ωB97M-V/SMD//B3LYP-D4 predicts that the breaking of the Si-O bond in a cluster model of SiO<sub>2</sub>, SiF<sub>3</sub>-OSi(OH)<sub>3</sub>, on reaction with H<sub>2</sub>PO<sub>4</sub>⁻ in the aqueous phase (associative attack at 1 molar etchant, with 3 more water molecules included explicitly) (remark: this method missed its lab check; the change with temperature is unreliable) has a Δ‡G at 80 °C (greatest increase from the reactants or any preceding local minimum) of 35.9 kJ mol⁻¹, a log10 k (Eyring, per bond, k in s⁻¹, 80 °C, 1 M etchant) of 7.6, a Δ‡G at 160 °C (greatest increase from the reactants or any preceding local minimum) of 38.7 kJ mol⁻¹ and a log10 k (Eyring, per bond, k in s⁻¹, 160 °C, 1 M etchant) of 8.3.
ωB97X-D3(BJ) gives gaseous CoF2(NH2)⁻ (quartet, anion of: amidodifluorocobalt) (remark: a structure keeps a stray imaginary mode) a Co partial atomic charge (Hirshfeld) of 0.27 e, a Hirshfeld charge on each F atom of -0.45 e, a q<sub>Hirshfeld</sub>(NH2 ligand) of -0.36 e, a net Hirshfeld spin population at the Co site of 2.68, an integrated spin density on each F atom (Hirshfeld partitioning) of 0.09 and a net spin population on the amido moiety in the Hirshfeld scheme of 0.13.
rev-vdW-DF2 predicts that the elementary step Ta(CO)<sub>4</sub>* + * → Ta(CO)<sub>3</sub>* + CO* on Al-terminated Al<sub>3</sub>Ta(110) has a Ta-C bond length in the transition state (breaking bond) of 2.32 Å, a transition-state imaginary-mode wavenumber with immobile slab atoms, sign dropped of 131 cm⁻¹, a Bader charge on the adsorbate in the transition state (net) of -1.11 e and a ZPE correction to the forward barrier of 0.00 eV.
transition-state theory on optB88-vdW//r2SCAN+rVV10 predicts that the reaction Si(nPr)Cl3 → SiC3H7Cl2* + Cl* (Si(nPr)Cl3 = trichloro(propyl)silane) on bare TiN(100) surface (supercell area 1.16 nm², p<sub>gas</sub> = 10 Pa) (remark: r2SCAN+rVV10 missed its lab check on sticking probabilities; its electronic state is in doubt; with estimated vibrations) has an Arrhenius activation energy for reaction from the adsorbed state (250 °C) of 1.25 eV, a log10 of the first-order rate constant for reaction of the adsorbed species, in s⁻¹, at 250 °C of 0.9, a log10(k<sub>rev</sub>/s⁻¹) at 250 °C of -6.5 and a log10 of the reactive sticking coefficient at 250 °C of -1.3.
r2SCAN gives an interstitial Ru atom (Ru<sub>i</sub>) in monoclinic hafnium dioxide (net magnetization 1 μB (q = +1), 0 μB (q = 0)) (remark: the host also self-traps holes; such values missed their lab check) an emission FWHM at 0 K for hole capture in charge state 0 of 0.45 eV.
r2SCAN-D4//PBE0-D3(BJ) predicts that the gas-phase reaction [AlF3]2 → 2 AlF3 has a dissociation enthalpy (T = 298 K) of 210.2 kJ mol⁻¹.
DD-PBE0 on HSE06 geometries gives an interstitial Os atom (Os<sub>i</sub>) in elemental silicon (charge +1, spin 1/2, about D2d symmetry, nucleus: Si with 4 Si at 2.35 Å, 5.95 Å from the atom with the most spin, mean of 4 alike) (remark: sensitive to the k-mesh; the isotropic part lacks core polarization) a Fermi-contact hyperfine coupling a for silicon-29 of -7.99 MHz and an A<sub>dip</sub>(²⁹Si) (A∥ = A<sub>iso</sub> + 2A_dip) of -0.90 MHz.
HSE06 on r2SCAN geometries gives an H atom (no metal; nearest O at 2.31 and 2.46 Å) with the most spin in its sphere at an O vacancy holding two H (charge +1; as unbonded H and H on metal; the missing O was bonded to 3 Ga; nearest metals Ga at 1.7 Å, Ga at 2.1 Å, Ga at 2.5 Å, Ga at 3.0 Å and Ga at 3.4 Å) in amorphous gallium-zinc oxide (5:1 Ga:Zn) (remark: a learned potential made the glass; this form is never the stable one in HSE06) an isotropic hyperfine coupling a<sub>iso</sub>(¹H) of 1293 MHz, a ¹H HFCC (smallest-magnitude principal component) of 1287 MHz, a principal hyperfine parameter A<sub>ii</sub> of ¹H (second largest in magnitude) of 1294 MHz and a largest-magnitude eigenvalue of the ¹H hyperfine matrix of 1297 MHz.